Calculated properties

Pt₂Ge₅ (space group C2/c), Cl in an interstitial position | r²SCAN (remark: with the framework broken) | binding energy of one added Cl atom: -0.82 eV
CaTaO₂N (calcium tantalum oxynitride) (space group Pnma) | HSE06 | volume: 12.2 Å³ per atom
AgHg2AlS4 (space group I-42m) | r²SCAN | energy of the cheapest swap of two unlike atoms: 0.23 eV
Tb₂Ir₂Ge (space group C2/c) | r²SCAN | density: 12.81 g/cm³ | energy above competing phases: 3 meV/atom | states at Fermi level: 0.61 per eV per atom
In₃Te₄ (space group R-3m) | r2SCAN+rVV10 | energy of formation: -0.40 eV per atom
Y₆WO₁₂ (space group R-3) | HSE06 | calculated least direct gap: 4.77 eV | density: 5.92 g/cm³ | energy above competing phases: -14 meV/atom [experiment: Y6WO12 (Fm-3m): density = 6000 kg/m³]
Li2Ba3In5 (space group P4/mbm) | r²SCAN | volume: 31.4 Å³ per atom
black zinc diphosphide, Rh substitutional on P | the study of a defect (r2SCAN, against HSE06's band edges) | defect's formation energy in mid-gap, under the growth that favours it: 2.42 eV